| Crystal | Case | Theory | Remark | Result |
|---|---|---|---|---|
| H₂O(a) → OH(a) + H(a) on the Mo(110) surface with a preadsorbed oxygen density of 10.7 atoms/nm² | cell cross-section 1.12 nm^2 | harmonic transition-state theory on r²SCAN+rVV10//rev-vdW-DF2 | the same calculation in rev-vdW-DF2 missed its lab check on clean surfaces' barriers; the layer rearranges into a lower form than its reference; the layer has a lower arrangement that the search missed; counts from the reactant's rearranged layer | log10 of the forward rate constant in s⁻¹ (200 °C) 5.6; log10 of the forward rate constant in s⁻¹ (300 °C) 6.8; log10 of the forward rate constant in s⁻¹ (400 °C) 7.7; log10 of the backward rate constant in s⁻¹ (300 °C, per site at unit coverages) -2.8 |
| reaction Ru(dmbd)(CO)3* → Ru(CH3C(CH)C(CH2)CH3)(CO)3* + H* on Ru(0001) precovered with 7.5 O per nm² | 1.59 nm² cell, dmbd: 2,3-dimethylbutadiene | harmonic transition-state theory on RPBE//rev-vdW-DF2 | an adsorbed state may be short-lived; may be too fast, as any rise to the separated fragments isn't counted; the reactant is unbound in this method, so this means little | log10 of the forward rate constant in s⁻¹ (200 °C) 5.4; log10 of the forward rate constant in s⁻¹ (300 °C) 6.9; log10 of the forward rate constant in s⁻¹ (400 °C) 8.0 |